First-principles data

With revTPSS, we obtain for LaTi3Si4 [Pm] (-2.4% biaxial strain in the (010) plane) a density of states within about 0.2 eV of the Fermi level of 0.578 states/eV per atom.
Calculations on NaNCO [R3m] (+2.4% uniaxial strain along [0001], other dimensions held) with GGA-PBE yield a mean distance to the nearest neighbour of 1.528 Å, a shortest distance from N to its first shell of neighbours of 1.195 Å and a longest distance from N to its first shell of neighbours of 1.195 Å.
Calculations on GeSc<sub>2</sub>Te<sub>4</sub> [Cccm] with GGA-PBEsol yield a density of 5.724 g/cm³, a mean distance to the nearest neighbour of 2.879 Å, a lattice constant a of 8.282 Å, a lattice constant b of 11.53 Å and a lattice constant c of 8.174 Å.
With RPBE, we obtain for cubic perovskite TlNiF<sub>3</sub> a largest spin moment on one atom of 1.621 μB.
Calculations on MnBr2 [C2/m] (-0.8% biaxial strain in the (001) plane) with LDA+U yield a net moment of 0.0 μB/atom.
With SevenNet-l3i5 (machine-learned potential), we obtain for Mn<sub>2</sub>HfTiO<sub>6</sub> [R3] a bulk modulus of 165 GPa.
With GGA-PBEsol, we obtain for HfZr<sub>2</sub>Ti<sub>2</sub>N<sub>5</sub> [R-3m] (+2% uniaxial strain along [0001]) a density of states within about 0.2 eV of the Fermi level of 0.360 states/eV per atom, an energy relative to the unstrained cell of 4.608 meV/atom and a uniaxial stress, positive in tension of 7.103 GPa.
Calculations on a two-dimensional crystal of WSTe with Stillinger-Weber (force field) yield a mean in-plane Young's modulus of the sheet of 93.41 N/m.